Computed values

r2SCAN run on hexagonal Ti5Sb3Se [P63/mcm, No. 193] finished: resistivity times mean free path along worst axis = 23.0 ×10⁻¹⁶ Ω m², spin polarisation of current = 7 %